Task: estimate the r²SCAN result for Ca₅N₆Si₂ [C2/c, #15].
Answer: net magnetic moment μ 0.00 Bohr magnetons per atom

Q: What does r2SCAN+rVV10 give for AgBiS₂ [Pnma, #62]?
A: The net magnetic moment μ is 0.00 Bohr magnetons per atom.

Task: estimate the r²SCAN result for CdCoZr [Cmcm, #63].
Answer: net magnetic moment μ 0.00 Bohr magnetons per atom

Q: What does r²SCAN give for Zr2Ti3Ge4 [P21/c]?
A: The net magnetic moment μ is 0.00 Bohr magnetons per atom.

Q: What does r²SCAN give for ThPt2Zn4 [I4/mmm]?
A: The net magnetic moment μ is 0.00 Bohr magnetons per atom.

Q: What does r²SCAN give for CsTl₄Zn [Cmcm, #63]?
A: The net magnetic moment μ is 0.00 Bohr magnetons per atom.

Q: What does r2SCAN+rVV10 give for Ba3Hf2O7 [I4/mmm]?
A: The net magnetic moment μ is 0.00 Bohr magnetons per atom.

Task: estimate the r2SCAN+rVV10 result for GdHI2 [P63/mmc].
Answer: net magnetic moment μ 0.00 Bohr magnetons per atom

Q: What does r²SCAN give for AsCuPd₅ [P4/mmm, #123]?
A: The net magnetic moment μ is 0.00 Bohr magnetons per atom.

Q: What does PBEsol give for Sr7Bi16TiO48 [P-31m]?
A: The net magnetic moment μ is 0.00 Bohr magnetons per atom.

Q: What does r²SCAN give for CFe₉Ga₄La [I4/mcm, #140]?
A: The net magnetic moment μ is 1.39 Bohr magnetons per atom.

Task: estimate the PBEsol result for GaLu₂Ni₂ [Immm, #71].
Answer: net magnetic moment μ 0.00 Bohr magnetons per atom

Task: estimate the r2SCAN+rVV10 result for CoF₃₆Mo₃O₄Sb₄ [P1, #1] (remark: the magnetic order is undecided).
Answer: net magnetic moment μ 0.06 Bohr magnetons per atom

Task: estimate the r2SCAN+rVV10 result for Mg4ZnSe5 [R3m].
Answer: net magnetic moment μ 0.00 Bohr magnetons per atom

Q: What does r²SCAN give for Ho₂In [P6₃/mmc, #194] (remark: 4f moments left out; the magnetic order is undecided)?
A: The net magnetic moment μ is 0.25 Bohr magnetons per atom.

Q: What does r²SCAN give for beta-Co2As2O7 [C2/m]?
A: The net magnetic moment μ is 0.00 Bohr magnetons per atom.

Q: What does r²SCAN give for CrInRh₂ [Fm3̄m, #225]?
A: The net magnetic moment μ is 0.00 Bohr magnetons per atom.

Task: estimate the r2SCAN0 result for BaMg₂O₈P₂ [P3̄, #147].
Answer: net magnetic moment μ 0.00 Bohr magnetons per atom

Q: What does r2SCAN+rVV10 give for o'-O₅P₂?
A: The net magnetic moment μ is 0.00 Bohr magnetons per atom.

Q: What does r2SCAN+U give for TlCrF4 [C2/c]?
A: The net magnetic moment μ is 0.00 Bohr magnetons per atom.

Q: What does r²SCAN give for Mg₅Pd₆Zr [Immm, #71]?
A: The net magnetic moment μ is 0.00 Bohr magnetons per atom.

Task: estimate the r²SCAN result for Bi3Nb12VO36 [P1] (remark: the magnetic order is undecided).
Answer: net magnetic moment μ 0.04 Bohr magnetons per atom

Task: estimate the HSEsol result for Tl6MgCl8 [Fm-3m].
Answer: net magnetic moment μ 0.00 Bohr magnetons per atom

Q: What does r²SCAN give for Mg₅O₁₅Ta₄ [P3̄c1, #165]?
A: The net magnetic moment μ is 0.00 Bohr magnetons per atom.

Q: What does r²SCAN give for BeNiP [F4̄3m, #216]?
A: The net magnetic moment μ is 0.00 Bohr magnetons per atom.

Q: What does r²SCAN give for CaCuGe [P-6m2]?
A: The net magnetic moment μ is 0.00 Bohr magnetons per atom.

Q: What does r2SCAN+rVV10 give for Ge₂MgSe₄ [R3m, #160]?
A: The net magnetic moment μ is 0.00 Bohr magnetons per atom.

Task: estimate the HSEsol result for BaCd₂₃Mg₈Se₃₂ [P4̄2m, #111].
Answer: net magnetic moment μ 0.00 Bohr magnetons per atom

Task: estimate the r2SCANh result for Ba₄HfO₆ [R3̄c, #167].
Answer: net magnetic moment μ 0.00 Bohr magnetons per atom

Task: estimate the r2SCAN+rVV10 result for ZrTiTe4 [P2/m].
Answer: net magnetic moment μ 0.00 Bohr magnetons per atom

Task: estimate the r2SCAN+rVV10 result for farringtonite Mg₃O₈P₂.
Answer: net magnetic moment μ 0.00 Bohr magnetons per atom

Task: estimate the r²SCAN result for GaMg₂Pt₂ [Immm, #71].
Answer: net magnetic moment μ 0.00 Bohr magnetons per atom